Simulation summary

Compound  Symmetry  Method  Remark  Bulk modulus [GPa]
Mn$_2$CrSn  F$\bar{4}$3m, no. 216  DFT-PBEsol  doubtful  159
Sc$_3$RbCu$_2$O$_6$  C2/m, no. 12  SevenNet-l3i5 (machine-learned potential)  -  103
Ba$_3$CaSn$_2$Bi$_2$  Fmmm, no. 69  PET-OMat-S (machine-learned potential)  -  28
BaCaZnSn  F$\bar{4}$3m, no. 216  DFT-PBEsol  -  33
Ga$_4$GeP$_2$Se  I$\bar{4}$2m, no. 121  SevenNet-0 (machine-learned potential)  -  56
Ti3CuAl2  P3m1  DFT-PBEsol  -  111
Y$_5$SbAs$_4$  Immm, no. 71  SevenNet-l3i5 (machine-learned potential)  -  72
lithium thiogallate  P$\bar{4}$m2, no. 115  DFT-PBEsol  -  51
InAl$_5$N$_4$As$_2$  R3, no. 146  PET-OMAD-S (machine-learned potential)  -  103
Pb3Si5Ge8  R3m  PET-OMAD-S (machine-learned potential)  -  57
Ba$_2$ZnAgN  P4/mmm, no. 123  DFT-PBEsol  -  46
In$_3$GaAlSb$_5$  R3m, no. 160  DFT-PBEsol  -  46